{"compound": "pristine (-111) facet of m-HfO2", "system": "C atom (in C3H5O2; bonded to 2 O and C) of reacted EtCOOH (split into C3H5O2 (on Hf) and H (on O)), 0.76 nm⁻² coverage", "method": "r2SCAN+rVV10", "remark": "other products may be lower", "length of the shortest carbon–oxygen bond [angstrom]": 1.26, "maximum C–O bond length [angstrom]": 1.28, "C-C bond distance [angstrom]": 1.50, "z coordinate relative to the highest non-hydrogen atom of the slab without adsorbate [angstrom]": 1.3}